compound; space group; method; E_form [eV per atom]; measured
γ-Ag₂WO₄; Fd3̄m; r2SCAN; -1.39; Ag2WO4 (phase not stated): formation enthalpy = -965.71 kJ/mol